Simulation summary

Within DFT-PBEsol, tetragonal In4Al3N7 in I-4m2 is found to have a bulk modulus of 161 GPa.
Within DFT-r2SCAN, NiCu2Al in I4/mmm is found to have a lattice constant a of 3.516 Å, a lattice constant c of 7.538 Å, a density of 7.582 g/cm³, a mean distance to the nearest neighbour of 2.486 Å and a shortest distance between two atoms of 2.486 Å.
the (11-20) CrSi2-type TaGe2 surface (9.1 Å film) was studied in DFT-r2SCAN (remark: doubtful), where its density of states within about 0.2 eV of the Fermi level equals 0.306 states/eV per atom.
An In substitutional on Sn in monoclinic CdSnO3 in P21/m (1 in 6) was studied in DFT-PBEsol, where its net spin moment of the cell equals 1 μB and its largest spin moment on one atom equals 0.172 μB.
Within WC, the (110) cubic TaNbWRu surface in F-43m (4.5 Å film) is found to have a work function of 4.15 eV.
Within EAM (force field), the (010) monoclinic Ag2Al surface in Cm (4.4 Å film) is found to have a surface energy of 1.16 J/m².
SiC2N4 in Pn-3m was studied in B1WC, where its calculated widest gap near the Fermi level equals 5.645 eV and its calculated gap between filled and empty levels equals 5.645 eV.
monoclinic Hf4Ni3Au in Pm was studied in DFT (LDA), where its density of states within about 0.4 eV of the Fermi level equals 0.765 states/eV per atom.
Ag3TeSeS2F in Cm was studied in DFT-HSE06, where its calculated band gap equals 2.13 eV.
Within DFT-r2SCAN, trigonal CdZn5Se4Te2 in P31m is found to have a shear modulus (Hill average) of 25.43 GPa, a Young's modulus (Hill average) of 66.45 GPa, an elastic constant C11 of 93.26 GPa, an elastic constant C12 of 43.29 GPa, an elastic constant C13 of 32.77 GPa and an elastic constant C33 of 111.3 GPa.
A C substitutional on N (site 4 of 4) in orthorhombic TaNb2N3 in Imm2 (1 in 12) was studied in HSE12s, where its density of states within about 0.4 eV of the Fermi level equals 0.213 states/eV per atom.
A neutral vacancy on the Ca sublattice (next to 10 Ca and 2 Mg) in hexagonal Ca5Mg in P-62m (36-atom cell) was studied in OFR2, where its density of states within about 0.4 eV of the Fermi level equals 1.095 states/eV per atom.
Within HISS, the (110) orthorhombic Ba2AuCu surface in Amm2 (9.7 Å film) (remark: doubtful: it includes the strain energy of another functional's geometry) is found to have a surface energy of 0.43 J/m².
the (111) L12 AgCu3 surface in Pm-3m (8.6 Å film) was studied in MS-B86bl (remark: doubtful: it includes the strain energy of another functional's geometry), where its surface energy equals 1.18 J/m².
Within DFT (LDA), tetragonal Ni3AgAl4 in P4/mmm (remark: doubtful: it includes the strain energy of another functional's geometry) is found to have a formation energy of -0.54 eV per atom.
Within DD-RSH-CAM, rhombohedral PbTa2V2O11 in R-3m is found to have an onset of strong absorption (10 per μm) of 5.777 eV, a reflectance at 589 nm of 11.49 %, a refractive index at 589 nm of 2.026, an extinction coefficient at 589 nm of 0.000, a refractive index at 193 nm of 2.862 and an extinction coefficient at 193 nm of 0.862.
Within DFT-PBEsol, a Cd substitutional on Hg in tetragonal Rb2HgO2 in I4/mmm (1 in 9) is found to have a calculated widest gap near the Fermi level of 2.134 eV and a calculated gap between filled and empty levels of 2.134 eV.
Within DFT-PBEsol, tetragonal ordered CdS0.8Se0.2 in I-4 is found to have a formation energy of -0.62 eV per atom.
Within DFT-PBEsol, tetragonal SnGe2 in I-4m2 is found to have a formation energy of 0.04 eV per atom.
Within r²SCAN+SOC, tetragonal MgAuCu2 in I4/mmm (remark: doubtful: it includes the strain energy of another functional's geometry) is found to have a formation energy of -0.22 eV per atom.
Within MACE-MPA-0 (machine-learned potential), Al5P4As in Cm is found to have a lowest optical phonon at the zone centre (negative if imaginary) of 102.0 cm⁻¹.
Within DFT-r2SCAN, orthorhombic NiPd3Cu2Sn2 in Pmmm is found to have a density of states within about 0.4 eV of the Fermi level of 0.470 states/eV per atom and an energy of mixing from Pd2CuSn and Ni2CuSn in the Pmmm structure of 12.94 meV/atom.
hexagonal TaTi5 in P6/mmm was studied in EAM (force field), where its elastic constant C44 equals 14.84 GPa, its highest zone-centre vibration of the computed cell equals 285.7 cm⁻¹, its energy of mixing from Ti and Ta in the P6/mmm structure equals 46.52 meV/atom, its Poisson's ratio (Hill average) equals 0.371, its longitudinal speed of sound in a polycrystal equals 4.953 km/s and its transverse speed of sound in a polycrystal equals 2.241 km/s.
Within DFT-r2SCAN, a Ga substitutional on Ge in cubic V6AlGe in Pm-3 (1 in 4) is found to have a lattice constant a of 4.762 Å, a mean distance from the doped site to its 12 nearest neighbours of 2.677 Å and a change in volume per atom of 0.182 %.